Task: estimate the r2SCAN shifted to the HSE06 gap result for Pb8ZnB6O18 (R-3, no. 148).
Answer: refractive index for 589 nm light polarised normal to the c axis 2.12 and nc(589 nm) 2.03

Q: What does r2SCAN shifted to the HSE06 gap give for ZnCN2 (R-3m, no. 166)?
A: The refractive index for 589 nm light polarised normal to the c axis is 1.82 and the nc(589 nm) is 2.71.